Task: estimate the r²SCAN+rVV10//rev-vdW-DF2 result for the Pt2Si(213) surface (No. 139) (outer planes as cut: Si/Pt/Pt/Si at depths of 0.0/0.3/1.0/1.3 Å, axes: 4.0 × 4.0 × 6.0 Å) (remark: not checked against measurements).
Answer: work function 5.17 eV
Measurements on Pt2Si (I4/mmm) find a work function of 5.6 eV.

Q: What does r²SCAN+rVV10 give for bare Nb(110)?
A: The work function is 4.67 eV.

Q: What does RPBE//rev-vdW-DF2 give for the (110) surface of ZrSi2 (Cmcm) (outer planes as cut: Zr/Zr/Si/Si at depths of 0.0/0.8/1.3/2.0 Å, axes: 3.7 × 14.8 × 3.7 Å) (remark: not checked against measurements)?
A: The work function is 3.22 eV.
Measurements on ZrSi2 (Cmcm) find a work function of 3.95 eV.

Task: estimate the rev-vdW-DF2 result for the Rh2Si(110) surface (No. 62) (outer planes as cut: Si/Rh/Rh/Rh at depths of 0.0/0.2/0.6/0.8 Å, axes: 5.5 × 3.9 × 7.4 Å) (remark: not checked against measurements).
Answer: work function 4.97 eV

Q: What does r²SCAN+rVV10 on rescaled PBEsol geometries give for the Ru(20-21) surface (No. 194) (unreconstructed, terrace ending in a close pair of planes, vicinal to (10-11), second lowest-energy edge termination in PBEsol, whose least coordinated atom is Ru with 6 neighbours) (remark: not checked against measurements; run without spin, though a magnetic state lies lower)?
A: The work function is 4.56 eV.
In the lab, Ru (hcp, P63/mmc) shows a work function of 4.52 eV (photoelectric).

Task: estimate the LDA on rescaled PBEsol geometries result for the NiSi2(021) surface (fluorite structure, unreconstructed, terrace ending in a whole Si-Ni-Si layer, vicinal to (111), lowest-energy edge termination in PBEsol at midway chemical potentials, whose least coordinated atom is Si with 6 neighbours, with 1 more Si atom per period than the crystal and its terraces would have) (remark: not checked against measurements).
Answer: work function 4.99 eV

Task: estimate the optB88-vdW//rev-vdW-DF2 result for the NbAl3(110) surface (No. 139) (outer planes as cut: Al2/AlNb/Al2/AlNb at depths of 0.0/1.4/2.7/4.1 Å, axes: 3.8 × 3.8 × 8.6 Å) (remark: not checked against measurements).
Answer: work function 4.06 eV

Q: What does r²SCAN+rVV10//rev-vdW-DF2 give for the (10-10) surface of WAl5 (P6322) (outer planes as cut: Al3W/Al3W/Al4/AlW at depths of 0.0/1.4/2.8/4.2 Å) (remark: not checked against measurements)?
A: The work function is 4.23 eV.

Task: estimate the optB88-vdW//rev-vdW-DF2 result for the Ni2Si(101) surface (No. 62) (outer planes as cut: Ni/Ni/Si/Ni at depths of 0.0/0.9/1.1/1.4 Å, axes: 5.0 × 3.7 × 7.0 Å) (remark: not checked against measurements).
Answer: work function 4.89 eV
In the lab, Ni2Si (Pnma) shows a work function of 4.94 eV.

Task: estimate the rev-vdW-DF2 result for the CuAl(111) surface (No. 12) (outer planes as cut: Cu/AlCu/Cu/Al2 at depths of 0.0/0.3/0.7/1.4 Å, axes: 12.1 × 4.1 × 6.9 Å) (remark: not checked against measurements).
Answer: work function 4.63 eV

Task: estimate the r²SCAN+rVV10 result for a pseudomorphic niobium monolayer on tungsten (110) (remark: the added element's arrangement is assumed).
Answer: work function 4.70 eV

Q: What does r²SCAN+rVV10//rev-vdW-DF2 give for the TaSi2(11-20) surface (No. 181) (outer planes as cut: TaSi2/Si2/Ta2/Si2 at depths of 0.0/1.1/1.2/1.3 Å) (remark: not checked against measurements)?
A: The work function is 4.35 eV.
Experiment gives TaSi2 (P6222) a work function of 4.71 eV (298 K).

Q: What does r²SCAN+rVV10//rev-vdW-DF2 give for the (101) surface of TiSi (Pnma) (outer planes as cut: TiSi/Si/Si/Si at depths of 0.0/0.4/1.2/1.5 Å, axes: 6.5 × 3.6 × 5.0 Å) (remark: not checked against measurements)?
A: The work function is 4.42 eV.

Task: estimate the rev-vdW-DF2 result for the (310) surface of CoSi2 (Fm-3m) (remark: not checked against measurements).
Answer: work function 4.82 eV
As measured, CoSi2 (Fm-3m) has a work function of 4.4 eV.

Q: What does LDA on rescaled PBEsol geometries give for the Al(557) surface (No. 225) (unreconstructed, vicinal to (111)) (remark: not checked against measurements)?
A: The work function is 4.27 eV.
In the lab, Al (Fm-3m) shows a work function of 4.2 eV (approximate).

Task: estimate the PBEsol result for the RuAl(320) surface (No. 221) (unreconstructed, vicinal to (110), second lowest-energy edge termination in PBEsol at midway chemical potentials, whose least coordinated atom is Ru with 8 neighbours, with 0.5 fewer Al atoms per period than the crystal and its terraces would have) (remark: not checked against measurements).
Answer: work function 4.63 eV